First-principles data

AgBaSi (Immm, No. 71), neutral barium monovacancy (VBa), 24-atom supercell
functional: HSE03
DOS near E_F (about ±0.4 eV): 0.516 states/eV per atom

SrCuCo2F8 (Cmmm)
functional: MACE-MPA-0 (machine-learned potential)
atomic volume: 14.4 Å³ per atom

GaAgMg2Ba(100) (I4mm, No. 107), 4.7-Å-thick slab
functional: PBEsol
mean nearest-neighbour distance: 2.744 Å
slab thickness between the outermost nuclei: 2.810 Å
smallest interatomic separation: 2.512 Å

Ga7NP3As3 (Cm, No. 8), antimony substitutional on phosphorus (SbP) (site 2 of 3), 1 of 9 replaced
functional: r²SCAN
lattice parameter a: 6.693 Å
unit-cell parameter b: 3.865 Å
lattice constant c: 22.16 Å
average nearest-neighbor distance at the 4-coordinate dopant site: 2.561 Å
lattice volume change on a per-atom basis: 1.847 %

Pd7ScP2 (I4/mmm, No. 139), cobalt substitutional on palladium (CoPd) (10-fold site), 1 of 35 replaced
functional: r²SCAN
lattice parameter a: 3.954 Å
lattice constant c: 19.51 Å
average nearest-neighbor distance at the 10-coordinate dopant site: 2.605 Å
lattice volume change on a per-atom basis: -0.797 %

NaSr4B3N6 (Im-3m), neutral N vacancy, 28-atom cell
functional: HSE06
calculated maximum gap around the Fermi energy: 3.118 eV
calculated E_LUMO − E_HOMO: 0.000 eV
net spin magnetic moment per cell: 1 μB
maximum local spin moment: 0.111 μB

RuWNb2O8 (Cmmm, No. 65)
functional: PBEsol
remark: without LO-TO splitting
ω_max(Γ): 748 cm-1

IrRh4 (R-3m)
functional: HSEsol
DOS near E_F (about ±0.4 eV): 0.846 states/eV per atom